Q: What does r2SCAN give for CaPtSi (P21/c)?
A: The spin polarization of the current (negative for minority spin) is 0.0 %, the ωp,min over all directions is 2.04 eV, the highest Drude plasma frequency along any direction is 2.97 eV, the electron mean free path–resistivity product λρ_0 is 37.3 10⁻¹⁶ Ω m², the (ρλ)_min (best transport axis) is 30.4 10⁻¹⁶ Ω m² and the resistivity times electron mean free path along the axis where the product is largest is 60.8 10⁻¹⁶ Ω m².